Calculated properties

When an ordered monolayer of the thiol C11H24S (R-SH → RS* + H*, R = undecyl, H* on a surface anion) on bare rutile SnO2(110) (areal density 4.66 nm⁻², 2-molecule supercell) is calculated with rev-vdW-DF2 (remark: sensitive to the slab's thickness), the number of gauche defects in the tails is 0 per cell, the mean number of adsorbate–substrate bonds is 1 per molecule and the avg. bond length, adsorbate S to substrate Sn is 2.55 angstrom.